r2SCAN+DMFT at 600 K with a fixed double counting, paramagnetic run on TiCo8 (space group I4/mmm), double counting: fixed, bands: r2scan, kelvin: 600 finished: gap in the paramagnetic DMFT spectral function = 0.0 eV, largest long-lived local moment of the paramagnet along a single axis from dynamical mean-field theory = 0.47 μ_B, largest DMFT instantaneous local moment m_inst along the spin quantisation axis = 1.58 μ_B
r2SCAN meta-GGA run on BaSr5O6 (space group C2/m) finished: bulk modulus K = 89 GPa
r2SCAN meta-GGA run on Nb5Si2 (space group P-1) finished: average volume per atom = 17.1 Å³ per atom
r2SCAN meta-GGA run on SrMgH4 (space group Cmc2_1) finished: theoretical density = 2.59 g cm⁻³, formation energy with respect to competing phases = -6 meV/atom, cohesion energy = 2.63 eV per atom